DFT results

r2SCAN+rVV10 run on amorphous Al2O3 with 7.2 OH per nm², reaction O-H* + MoO2Cl2 → O-MoO2Cl* + HCl at a full inhibitor layer of bis(dimethylamino)dimethylsilane (bound by SiMe2(NMe2)2 + H* → SiC4H12N* + C2H7N; 1.8 per nm²), less one molecule per cell,, 1.11 nm² cell (remark: one patch of a glass that a learned potential made; the slab has a lower form) finished: Bader charge of the reacting O atom at the transition state = -1.30 e, Bader charge of the reacting H atom at the transition state = 0.52 e, Bader charge of the reacting Mo atom at the transition state = 2.57 e, Bader charge of the reacting Cl atom at the transition state = -0.59 e
r2SCAN+rVV10 run on amorphous SiO2 with 4.1 OH per 100 Å² of surface, reaction O-H* + MoF6 → O-MoF5* + HF at a full inhibitor layer of ethanol (bound by EtOH + OH* → C2H5O* + H2O; 3.4 per nm²), 1.45 nm² cell (remark: one patch of a glass that a learned potential made; the slab has a lower form) finished: Bader charge of the reacting O atom at the transition state = -1.37 e, Bader charge of the reacting H atom at the transition state = 0.70 e, Bader charge of the reacting Mo atom at the transition state = 3.18 e, Bader charge of the reacting F atom at the transition state = -0.69 e
r2SCAN+rVV10 run on amorphous HfO2 with 6.7 OH per 100 Å² of surface, reaction O-H* + HfI4 → O-HfI3* + HI at a full inhibitor layer of (dimethylamino)trimethylsilane (bound by SiMe3(NMe2) + H* → SiC3H9* + C2H7N; 2.5 per nm²), 1.19 nm² cell (remark: one patch of a glass that a learned potential made) finished: Bader charge of the reacting O atom at the transition state = -1.22 e, Bader charge of the reacting H atom at the transition state = 0.33 e, Bader charge of the reacting Hf atom at the transition state = 2.32 e, Bader charge of the reacting I atom at the transition state = -0.38 e
r2SCAN+rVV10 run on amorphous Si2N2O with 1.7 NH2, 3.4 OH and 3.4 NH per nm², reaction O-H* + HfCp(NMe2)3 → O-Hf(NMe2)3* + CpH (HfCp(NMe2)3 = (cyclopentadienyl)tris(dimethylamido)hafnium), 1.18 nm² cell (remark: one patch of a glass that a learned potential made; the slab has a lower form) finished: Bader charge of the reacting O atom at the transition state = -1.52 e, Bader charge of the reacting H atom at the transition state = 0.41 e, Bader charge of the reacting Hf atom at the transition state = 2.44 e
r2SCAN+rVV10 run on O-Ru(EtCp)* on amorphous Ta2O5 (4.7 OH nm⁻²) formed from Ru(EtCp)2 and O-H* by EtCpH elimination, reaction Ru(EtCp)* + H2 → RuH(EtCp)* + H* (with that H on an atom that held the fragment), 1.27 nm² cell (remark: one patch of a glass that a learned potential made; the slab has a lower form) finished: Bader charge of the reacting O atom at the transition state = -1.22 e, Bader charge of the reacting Ru atom at the transition state = 0.69 e
r2SCAN+rVV10 run on amorphous Si3N4 with 4.3 NH2 and 4.3 NH per 100 Å² of surface, reaction [C4H10O3Si]H* + MoO2Cl2 → [C4H10O3Si]MoO2Cl* + HCl at a full inhibitor layer of butyltrihydroxysilane (bound by Si(nBu)(OH)3 + NH2* → SiC4H11O3* + NH3; 3.4 per nm²), less one molecule per cell,, 1.16 nm² cell (remark: one patch of a glass that a learned potential made; the reference layer relaxed to a lower form; the slab has a lower form) finished: Bader charge of the reacting O atom at the transition state = -1.38 e, Bader charge of the reacting H atom at the transition state = 0.51 e, Bader charge of the reacting Mo atom at the transition state = 2.57 e, Bader charge of the reacting Cl atom at the transition state = -0.55 e
r2SCAN+rVV10 run on amorphous WO3 with 4.1 OH per nm² (a model of tungsten's native oxide), carrying the product of O-H* + Ru(EtCp)2 → O-Ru(EtCp)* + EtCpH, reaction Ru(EtCp)* + H2 → RuH(EtCp)* + H* (with that H on an atom that held the fragment), 1.46 nm² cell (remark: may be too low, as electrons probably enter the slab's coarsely sampled conduction band; one patch of a glass that a learned potential made) finished: Bader charge of the reacting O atom at the transition state = -1.11 e, Bader charge of the reacting Ru atom at the transition state = 0.82 e
r2SCAN+rVV10 run on bare TiN(100) surface, reaction [C2H3O2]* + TiCl4 → Cl* + [C2H3O2]TiCl3* at a full inhibitor layer of acetic acid (bound by AcOH → C2H3O2* + ½ H2; 5.6 per nm²), 1.78 nm² cell (remark: an unconfirmed saddle) finished: Bader charge of the reacting O atom at the transition state = -1.24 e, Bader charge of the reacting Cl atom at the transition state = -0.68 e
r2SCAN+rVV10 run on hydroxylated monoclinic ZrO2(-111), with 4.5 bridging OH per nm², reaction C3H9Si* + H2 → C3H10Si + H* at a full inhibitor layer of (dimethylamino)trimethylsilane (bound by SiMe3(NMe2) + H* → SiC3H9* + C2H7N; 3.0 per nm²), 1.33 nm² cell finished: Bader charge of the reacting O atom at the transition state = -1.45 e, Bader charge of the reacting Si atom at the transition state = 2.99 e
r2SCAN+rVV10 run on clean Cu(111), reaction [C2H3O2]* + Ru(dmbd)(CO)3 → [C2H3O2]Ru(dmbd)(CO)2* + CO (Ru(dmbd)(CO)3 = tricarbonyl(2,3-dimethylbutadiene)ruthenium) at a full inhibitor layer of acetic acid (bound by AcOH → C2H3O2* + ½ H2; 6.7 per nm²), 1.48 nm² cell (remark: an unconfirmed saddle) finished: Bader charge of the reacting O atom at the transition state = -1.25 e, Bader charge of the reacting Ru atom at the transition state = 0.91 e, Bader charge of the reacting C atom at the transition state = 1.08 e